Calculated properties

C vacancy with added H near the interface of SiO₂ on the polar faces of 4H-SiC, 4H-SiC(0001) Si-face/SiO₂, interface no. 1, 3.8 Å on the semiconductor side by DFT-HSE06 (remark: one site in one model; shallow levels aren't counted; the passivant doesn't stay bonded at the defect) -> most stable defect charge state at the valence-band edge of 4H-SiC 3 e, most stable charge state when E_F lies at the CBM of 4H-SiC -1 e